Calculated properties

* MgCoO3 (R-3, #148): r²SCAN largest single-site spin moment (m_max) 0.704 μ_B
* Y2Pt4NiGa3 (C222, #21): r2SCAN+SOC average DOS within approximately ±0.4 eV of the Fermi level 0.516 states/eV per atom
* Zr5Ge3 (Fmmm), Ga substituting for Ge (9-fold site), 1 in 12: HSE06 average DOS within approximately ±0.4 eV of the Fermi level 0.685 states/eV per atom
* LaScAl4 (Pmma, #51), silicon substituting for aluminum (site 1 of 3), 1 out of 16: r²SCAN average DOS within approximately ±0.4 eV of the Fermi level 0.475 states/eV per atom
* ferrous fluoride (FeF2) (Pbcn, #60), (001) surface, 9.8 Å slab: PBEsol (remark: not the ground state) net magnetic moment μ 1.33 Bohr magnetons per atom
* Y3RhNi (010) surface (P2_1/m, #11), 5.9 Å slab: LDA (remark: doubtful: it includes the strain energy of another functional's geometry) surface formation energy 1.50 J/m²
* YbZn2As2 (11-20) surface (P-3m1, #164), 4.1 Å slab: HSE06 ionization energy 4.74 eV
* La2Y3SbO8I2 (I4mm, #107): r²SCAN volume per atom 18.8 Å3/atom